{"formula": "bare TiSi2 (C54) (001)", "case": "reaction C2H5O* + H2 → EtOH + H* at a full inhibitor layer of ethanol (bound by EtOH → C2H5O* + H*; 5.1 per nm²), in-plane cell area 1.57 nm²", "xc": "rev-vdW-DF2//r²SCAN+rVV10", "remark": "r2SCAN+rVV10 missed its lab check on layers' densities and losses; other bonds change too; the reference surface relaxed to a lower form; the slab has a lower form; the surface rearranged as it relaxed", "reaction energy (from the separated reactants to the adsorbed products) [eV]": 0.44, "reaction energy (from the separated reactants to the separated products) [eV]": 1.47, "desorption energy of the gaseous product [eV]": 1.04}
{"formula": "clean W(110)", "case": "reaction C7H18NSi* → CH2* + C6H16NSi* at a full inhibitor layer of (diethylamino)trimethylsilane (bound by SiMe3(NEt2) → SiC7H18N* + ½ H2; 2.0 per nm²), in-plane cell area 1.48 nm²", "xc": "RPBE//r²SCAN+rVV10", "remark": "r2SCAN+rVV10 missed its lab check on layers' densities and losses; the products may lie far above their lowest places", "reaction energy (to the adsorbed products) [eV]": -0.70}
{"formula": "clean Ru(0001)", "case": "reaction Co(CO)3(NO) → Co(CO)2(NO)* + CO* at a full inhibitor layer of (dimethylamino)trimethylsilane (bound by SiMe3(NMe2) → SiC5H14N* + ½ H2; 1.9 per nm²), in-plane cell area 1.57 nm²", "xc": "rev-vdW-DF2//r²SCAN+rVV10", "remark": "not checked against measurements; the inhibitors move aside, over an unknown barrier", "reaction energy (from the separated reactants to the adsorbed products) [eV]": -3.04}
{"formula": "clean Cu(111)", "case": "reaction C4H9S* + H2 → Et2S + H* at a full inhibitor layer of diethyl sulfide (bound by Et2S → C4H9S* + ½ H2; 2.7 per nm²), in-plane cell area 1.48 nm²", "xc": "rev-vdW-DF2//r²SCAN+rVV10", "remark": "r2SCAN+rVV10 missed its lab check on layers' densities and losses; other bonds change too", "reaction energy (from the separated reactants to the separated products) [eV]": -0.16, "desorption energy of the gaseous product [eV]": 0.72}
{"formula": "a-HfO2 with an OH site density of 6.7 sites/nm²", "case": "reaction O-H* + HfCl4 → O-HfCl3* + HCl at a full inhibitor layer of FC6H4NH2 (bound by FC6H4NH2 + OH* → C6H5NF* + H2O; 3.3 per nm²), in-plane cell area 1.19 nm²", "xc": "r²SCAN+rVV10", "remark": "not checked against measurements; one patch of a glass that a learned potential made", "reaction energy (from the separated reactants to the separated products) [eV]": -0.45}
{"formula": "amorphous Si3N4 film surface with NH2 and NH site densities of 4.3 and 4.3 nm⁻², respectively", "case": "reaction [C6H5O]* + Hf(NMe2)4 → NMe2* + [C6H5O]Hf(NMe2)3 (Hf(NMe2)4 = tetrakis(dimethylamido)hafnium) at a full inhibitor layer of phenol (bound by phenol → C6H5O* + H*; 1.7 per nm²), in-plane cell area 1.16 nm²", "xc": "r²SCAN+rVV10", "remark": "not checked against measurements; its edge-sharing tetrahedra may be unusually reactive; one patch of a glass that a learned potential made; the slab has a lower form", "reaction energy (from the separated reactants to the adsorbed products) [eV]": -0.92, "reaction energy (from the separated reactants to the separated products) [eV]": -0.10}
{"formula": "bare TiN(100)", "case": "reaction MoCl5 → MoCl4* + Cl* at a full inhibitor layer of phenol (bound by phenol → C6H5O* + ½ H2; 5.6 per nm²), less one molecule per cell,, 1.78 nm² cell", "xc": "rev-vdW-DF2//r²SCAN+rVV10", "remark": "not checked against measurements", "reaction energy (from the separated reactants to the adsorbed products) [eV]": -2.57}
{"formula": "wurtzite CoO(0001) with 5.7 bridging OH per nm² (a model of native cobalt oxide)", "case": "reaction O-H* + Hf(NMe2)4 → O-Hf(NMe2)3* + HNMe2 (Hf(NMe2)4 = tetrakis(dimethylamido)hafnium) at a full inhibitor layer of butylphosphonic acid (bound by BuPO3H2 → PC4H10O3* + H*; 2.8 per nm²), in-plane cell area 1.40 nm²", "xc": "rev-vdW-DF2//r²SCAN+rVV10", "remark": "not checked against measurements; a product has no bond to the surface, and might desorb; a surface atom is drawn up, over an unknown barrier; other bonds change too; this method nearly closes the oxide's gap", "reaction energy (from the separated reactants to the adsorbed products) [eV]": -1.91, "reaction energy (from the separated reactants to the separated products) [eV]": -1.38}
{"formula": "amorphous Al2O3 with 7.2 OH per nm²", "case": "reaction O-[C4H11Si]* + MoO2Cl2 → O-MoOCl2(O[C4H11Si])* at a full inhibitor layer of butylsilane (bound by SiH3(nBu) + H* → SiC4H11* + H2; 2.7 per nm²), less one molecule per cell,, 1.11 nm² cell", "xc": "ωB97M-V//r²SCAN+rVV10", "remark": "not checked against measurements; one patch of a glass that a learned potential made; the slab has a lower form", "reaction energy (from the separated reactants to the adsorbed products) [eV]": -1.13}
{"formula": "Mo(110)-(2×1)-O (0.5 ML, threefold hollow sites)", "case": "reaction [C4H9S]* + MoO2Cl2 → Cl* + [C4H9S]MoO2Cl at a full inhibitor layer of butanethiol (bound by BuSH → C4H9S* + ½ H2; 5.0 per nm²), in-plane cell area 1.82 nm²", "xc": "optB88-vdW//r²SCAN+rVV10", "remark": "not checked against measurements", "reaction energy (from the separated reactants to the adsorbed products) [eV]": 0.73}
{"formula": "disordered RuO2 layer on Ru(0001), with 3.8 OH per nm² (a model of ruthenium's native oxide)", "case": "reaction O-H* + Mo(NtBu)2(NMe2)2 → O-Mo(NtBu)(NHtBu)(NMe2)2* (Mo(NtBu)2(NMe2)2 = bis(tert-butylimido)bis(dimethylamido)molybdenum), 1.57 nm² cell", "xc": "rev-vdW-DF2//r²SCAN+rVV10", "remark": "not checked against measurements; its electronic state is in doubt; one patch of a glass that a learned potential made", "reaction energy (from the separated reactants to the adsorbed products) [eV]": -2.24}
{"formula": "hydrogen-terminated silicon (110) surface with one H atom on each topmost Si", "case": "reaction Si-H* + Hf(MeCp)2Me(OMe) → Si-Hf(MeCp)2Me* + MeOH (Hf(MeCp)2Me(OMe) = methoxo(methyl)bis(methylcyclopentadienyl)hafnium), in-plane cell area 1.25 nm²", "xc": "optB88-vdW//r²SCAN+rVV10", "remark": "not checked against measurements", "reaction energy (from the separated reactants to the adsorbed products) [eV]": 1.17, "reaction energy (from the separated reactants to the separated products) [eV]": 1.63, "reaction energy (from the separated reactants to the separated products, with the surface annealed) [eV]": 1.20, "desorption energy of the gaseous product [eV]": 0.46}
{"formula": "bare TaN(100), cubic phase, distorted", "case": "reaction MoOF4 → MoOF3* + F*, in-plane cell area 1.54 nm²", "xc": "RPBE//r²SCAN+rVV10", "remark": "not checked against measurements; its electronic state is in doubt; the ideal slab's distortion is peculiar to this cell", "reaction energy (from the separated reactants to the adsorbed products) [eV]": -4.37}
{"formula": "rutile SnO2(110) bearing 4.7 on-top (terminal) OH and 4.7 bridging OH per square nanometre", "case": "reaction O-H* + MoCl5 → O-MoCl4* + HCl, in-plane cell area 1.29 nm²", "xc": "HSE06-D3(BJ)//r²SCAN+rVV10", "remark": "not checked against measurements; other bonds change too; sensitive to the slab's thickness", "reaction energy (from the separated reactants to the adsorbed products) [eV]": -1.65, "reaction energy (from the separated reactants to the separated products) [eV]": -1.33, "desorption energy of the gaseous product [eV]": 0.32}
{"formula": "bare β-Mo2N(001)", "case": "reaction MoO2Cl2 → MoO2Cl* + Cl*, in-plane cell area 1.44 nm²", "xc": "optB88-vdW//r²SCAN+rVV10", "remark": "not checked against measurements; its electronic state is in doubt; r2SCAN+rVV10's magnetism here may be an artefact; the slab has a lower form", "reaction energy (from the separated reactants to the adsorbed products) [eV]": -4.82}
{"formula": "α-cristobalite SiO2(101) surface with 4.9 Si-H groups per nm²", "case": "reaction Si-H* + Hf(NEtMe)4 → Si-NEtMe* + HfH(NEtMe)3 (Hf(NEtMe)4 = tetrakis(ethylmethylamido)hafnium), in-plane cell area 1.63 nm²", "xc": "HSE06-D3(BJ)//r²SCAN+rVV10", "remark": "not checked against measurements", "reaction energy (from the separated reactants to the adsorbed products) [eV]": -0.35, "reaction energy (from the separated reactants to the separated products) [eV]": 0.05, "desorption energy of the gaseous product [eV]": 0.40}